compound	system	functional	remark	bond length S-C [Å]	shortest bond length S-Si (to the surface) [Å]	longest bond length S-Si (to the surface) [Å]	height above the adsorbate-free surface's top heavy atom [Å]
bare, unpassivated NiSi(010) (space group No. 62, Pnma setting, b shortest)	S atom (in CH3S; bonded to C, and to 2 Si of the surface) of reacted MeSH (split into CH3S (on Si) and H (on Si)), adsorbate coverage of 0.89 per nm²	r2SCAN+rVV10	the thin slab distorts; the surface is metastable, as it has a lower form; other products may be lower	1.82	2.29	2.33	1.6